| Formula | Symmetry | Theory | Remark | Formation energy from the elements [eV/atom] |
|---|---|---|---|---|
| Al4Cu3Ni | Cmmm | DFT (PBEsol) | - | -0.33 |
| CsMnFeCl6 | P-31c | hybrid DFT (HSE06) | not the ground state; doubtful: it includes the strain energy of another functional's geometry | -1.55 |
| Zr4NiPdGe2Si2 | Cm | hybrid DFT (HSE06) | - | -0.99 |
| FeLuC2 | P4/nmm | DFT (r2SCAN) | doubtful | -0.31 |
| TiSc2O5 | Cmcm | DFT (PBEsol) | - | -3.48 |
| manganese mononitride (MnN) | I4/mmm | DFT (LDA) | doubtful: it includes the strain energy of another functional's geometry | -0.37 |
| SrYGa8 | C2/m | MACE-MPA-0 (machine-learned potential) | doubtful: it relaxed to a cell whose proportions differ from the given one's by over 8% | -0.40 |
| InB5P3Sb3 | P3m1 | DFT (PBEsol) | - | 0.11 |
| ordered FeI2.5Br0.5 | Cm | r2SCAN+rVV10 | - | -0.63 |
| Au2HPSe4 | P1 | PBEsol+D3(BJ) | doubtful: it includes the strain energy of another functional's geometry | 0.16 |
| Mg6Ba2Si2Ge | Ima2 | DFT (LDA) | doubtful: it includes the strain energy of another functional's geometry | -0.32 |
| Y2Fe8SiGe | Immm | DFT (r2SCAN) | - | -0.22 |
| GaZnLa | Ima2 | DFT (LDA) | doubtful: it includes the strain energy of another functional's geometry | -0.52 |
| GaMn4 | I4/m | N12 | doubtful: it includes the strain energy of another functional's geometry | -0.12 |
| LaPtAs | I41md | BEEF-vdW | - | -1.26 |
| AgNa2AsS4 | I-4 | vdW-DF3-opt2 | doubtful: it includes the strain energy of another functional's geometry | -0.59 |